Simulation summary

When monoclinic Sn5Ge7 (space group Cm) is calculated with HSE03, the calculated band gap Eg is 0.0 eV.
We ran PBEsol on monoclinic AgHgSbS3 (space group Cc) and found that its E_form is -0.2 eV per atom.
When rhombohedral copper antimony ditelluride (CuSbTe2) (space group R-3m) is calculated with WC, the electronic DOS in a window of about ±0.2 eV centered on the Fermi energy is 0.333 states/eV per atom and the ⟨vF⟩ is 8.275 10⁵ m/s.
We ran PBE+D3(BJ) on orthorhombic Mo3WS8 (space group Imm2) (+1.5% strain along [100], no Poisson relaxation) and found that its orientationally averaged effective hole mass (harmonic average) is 0.674 m_e, its energy relative to the unstrained structure is 2.582 meV/atom and its applied uniaxial stress (σ > 0 for tension) is 3.352 GPa.
When ReMoO6 (space group Pmm2) (-3% uniaxial strain along [010]) is calculated with PBEsol (remark: doubtful), the energy relative to the unstrained structure is 20.57 meV/atom.
When thortveitite-type Mg2As2O7 (space group C2/m) is calculated with PBEsol, the E_form is -1.9 eV per atom.
We ran PBE+D4 on Sb2OTe2 (space group P4/nmm) and found that its calculated band gap Eg is 0.0 eV.
We ran PBEsol on trigonal nickel disilicide (NiSi2) (space group P-3m1) and found that its calculated band gap Eg is 0.0 eV.
When rhombohedral Bi2Sb2S3Te3 (space group R3m) (under biaxial strain of +2% in the (001) plane) is calculated with LDA, the atomic volume is 28 Å³ per atom.
We ran LDA on orthorhombic chromium trioxide (CrO3) (space group Ama2) (+3% strain applied along the [100] axis) and found that its calculated band gap Eg is 1.8 eV. Experiment gives unstrained CrO3 (Ama2) an optical gap of 2.0 eV.
When trigonal Ga8Te3Se3S2 (space group P3m1) is calculated with MACE-MPA-0+D3(BJ) (machine-learned potential) (remark: without LO-TO splitting), the highest phonon wavenumber at q = 0 (without LO–TO splitting) is 296 1/cm.
When tetragonal BaMnAu2 (space group P4/mmm) (under biaxial strain of +1% in the (110) plane, other dimensions fixed) is calculated with SevenNet-0 (machine-learned potential), the energy relative to the unstrained structure is 1.791 meV/atom and the mean in-plane stress (negative in compression) is 1.136 GPa.